At the r²SCAN + SOC level, Bi2CdO2Se2 in P42/nmc shows a spin-orbit-induced spin splitting in the valence band of 0.00 meV, a spin-splitting parameter α of the valence band of 0.00 eV Å, a spin splitting of the conduction band of 0.00 meV and a CB spin-splitting coefficient α of 0.00 eV Å.
At the r²SCAN + SOC level, Hf2ON2 in P1 shows a spin-orbit-induced spin splitting in the valence band of 17 meV, a spin-splitting parameter α of the valence band of 0.19 eV Å and a spin splitting of the conduction band of 0.00 meV.
At the r²SCAN + SOC level, Cs3La2YTe6 in C2/m shows a spin-orbit-induced spin splitting in the valence band of 0.00 meV, a spin-splitting parameter α of the valence band of 0.00 eV Å, a spin splitting of the conduction band of 0.00 meV and a CB spin-splitting coefficient α of 0.00 eV Å.
At the r²SCAN + SOC level, Pd2Te3 in Cmcm shows a spin-orbit-induced spin splitting in the valence band of 0.00 meV, a spin-splitting parameter α of the valence band of 0.00 eV Å, a spin splitting of the conduction band of 0.00 meV and a CB spin-splitting coefficient α of 0.00 eV Å.